Calculated properties

According to r2SCAN, Na on Ga's site at the perfect basal screw dislocation in GaN (P63mc) (Burgers vector 1/3⟨11-20⟩, line along ⟨11-20⟩, core structure: shuffle set, in the middle of a six-membered ring, one defect per 12.7 Å of line) has a nearest-neighbour distance of Na in the bulk, charge state -2 of 2.20 Å and a net charge on the sodium atom from Löwdin population analysis, for the bulk defect with total charge -2 of 0.80 e.